DFT results

compound	system	method	remark	EB, positive when bound, relative to interstitial F 5.1 Å deep in amorphous HfO2, EF = E_VBM of amorphous In2O3 [eV]	binding energy (positive if bound) relative to interstitial F 5.1 Å into the amorphous HfO2, Fermi level at mid-gap of amorphous In2O3 [eV]	binding energy of F relative to interstitial F at 5.1 Å into the amorphous HfO2, positive for bound, EF at the a-In2O3 CBM [eV]
oxygen vacancy with incorporated fluorine near the interface between amorphous HfO2 and the amorphous In2O3 beneath it	0.0 Å into the amorphous HfO2 from interface 1	r²SCAN	one site in one model; a lower structure may be missing; not checked against measurements	2.44	2.44	2.44